Calculated properties

## Ni_3/ML-WS2 (ML = monolayer), before reaction with the surface
rev-vdW-DF2 results
remark: the same calculation in r2SCAN+rVV10 missed its lab check
energy of the heaped or upright form less the flat-lying form: 1.02 eV

## Rh ad-cluster of 5 atoms on Cu(111), before reaction with the surface
GGA-PBEsol results
remark: the same calculation in r2SCAN+rVV10 missed its lab check; the program warned about an electronic state
energy of the heaped or upright form less the flat-lying form: 0.62 eV

## supported Ag_4 cluster on bare c-TaN(100) with a distorted substrate, before reaction with the surface
r2SCAN+rVV10 results
remark: this method missed its lab check; the slab's magnetism may be an artefact; a soft, vacancy-free slab, unlike the real crystal
energy of the heaped or upright form less the flat-lying form: 0.67 eV

## a 5-atom Fe cluster on bare TiN(111), ending in Ti, unreacted with the surface
RPBE results
remark: the same calculation in r2SCAN+rVV10 missed its lab check; the slab's magnetism may be an artefact; its magnetic state differs between methods
energy of the heaped or upright form less the flat-lying form: 1.03 eV

## 5-atom Mo cluster on β-Si3N4(10-10) with 4.5 NH2 and 4.5 NH per nm², before reaction with the surface
rev-vdW-DF2 results
remark: the same calculation in r2SCAN+rVV10 missed its lab check; the flat form isn't level
energy of the heaped or upright form less the flat-lying form: -2.16 eV

## In4 cluster adsorbed on clean GaN(10-10), before reaction with the surface
r2SCAN+rVV10 results
remark: this method missed its lab check
energy of the heaped or upright form less the flat-lying form: 1.17 eV

## Pd_5/ML-MoS2 (ML = monolayer), before reaction with the surface
r2SCAN+rVV10 results
remark: this method missed its lab check
energy of the heaped or upright form less the flat-lying form: -0.05 eV

## Cu 2-atom cluster on α-cristobalite SiO2(101) with 4.9 Cl per square nanometre, before reaction with the surface
rev-vdW-DF2 results
remark: the same calculation in r2SCAN+rVV10 missed its lab check
energy of the heaped or upright form less the flat-lying form: 0.21 eV

## W ad-cluster of 4 atoms on Al(111), before reaction with the surface
RPBE results
remark: the same calculation in r2SCAN+rVV10 missed its lab check; rests on an intact structure that is metastable against reacting with the surface
energy of the heaped or upright form less the flat-lying form: 0.68 eV

## Ag ad-cluster of 6 atoms on Mo(110), before reaction with the surface
GGA-PBEsol results
remark: the same calculation in r2SCAN+rVV10 missed its lab check
energy of the heaped or upright form less the flat-lying form: 0.98 eV

## Ir_6/ML-MoTe2 (ML = monolayer), before reaction with the surface
rev-vdW-DF2 results
remark: the same calculation in r2SCAN+rVV10 missed its lab check; rests on an intact structure that is metastable against reacting with the surface; the flat form isn't level
energy of the heaped or upright form less the flat-lying form: -1.16 eV

## Cu5 cluster adsorbed on clean ZrN(100), before reaction with the surface
r2SCAN+rVV10 results
remark: this method missed its lab check; the flat form isn't level
energy of the heaped or upright form less the flat-lying form: -0.21 eV